First-principles data

Calculations on the reaction Ru(dmbd)(CO)3* + O* → Ru(CH3C(CH)C(CH2)CH3)(CO)3* + OH* on Ru(10-15) (dmbd: 2,3-dimethylbutadiene) with r²SCAN+rVV10//rev-vdW-DF2 (remark: the same calculation in rev-vdW-DF2 missed its lab check; the barrier may be far too high, as the path may not begin at the reactant's lowest pose) yield an Ea relative to separately adsorbed reactants of 1.80 eV. With r²SCAN+rVV10//rev-vdW-DF2, we obtain for the reaction Ir(CH2CHCH2)(CO)3* + H* → Ir(CO)3* + CH3CHCH2* on Ir(211) precovered with 5.5 H per nm² (simulation cell of 1.82 nm² in the surface plane) (remark: the same calculation in rev-vdW-DF2 missed its lab check on clean surfaces' barriers; an adsorbed state may be short-lived; it may split as it lands; only an estimate, as no saddle converged) an Ea relative to separately adsorbed reactants of 0.61 eV. With rev-vdW-DF2, we obtain for the elementary step CHCCHCCHO* + O* → CHCCHCCO* + OH* on Rh(100) (remark: this method missed its lab check) an Ea relative to separately adsorbed reactants of 1.34 eV. With RPBE//rev-vdW-DF2, we obtain for MoF6_ads + H_ads → MoF5_ads + HF_ads on mixed Mo/Si-terminated tetragonal MoSi2(110) (remark: the saddle is only one stage's, and another may be higher; a lower path, on which other bonds change too, may exist; DFT didn't follow the whole path; the saddle is mainly another motion than the bond's breaking) an Ea relative to separately adsorbed reactants of 0.95 eV. Calculations on NH* + O* → OH* + N* on Si-terminated HfSi(210) (axes b < c < a) with RPBE//rev-vdW-DF2 yield an Ea relative to separately adsorbed reactants of 1.84 eV. Calculations on the step NH3* + O* -> NH2* + OH* over Al-terminated D0₂₃ ZrAl3(110) with RPBE//rev-vdW-DF2 (remark: the barrier may be too low, as DFT didn't follow the whole path) yield an Ea relative to separately adsorbed reactants of 0.74 eV. With rev-vdW-DF2, we obtain for the reaction Ni(tmeda)(C2H5)Cl* + H* → Ni(tmeda)Cl* + C2H6* on Al-terminated Ni2Al3(10-11) (tmeda: tetramethylethylenediamine) (remark: this method missed its lab check; a bond is so stretched that an adsorbate may be little more than its pieces; a pose with a barely broken bond is lower) an Ea relative to separately adsorbed reactants of 1.52 eV. Calculations on the reaction H2O* + Cl* → HCl* + OH* on Mo(110) precovered with 5.3 Cl per nm² (1.12 nm² cell) with rev-vdW-DF2 (remark: this method missed its lab check on clean surfaces' barriers; the layer rearranges into a higher form than its reference, and a lower one may exist; the saddle has no imaginary mode on a rigid slab) yield an Ea relative to separately adsorbed reactants of 1.05 eV.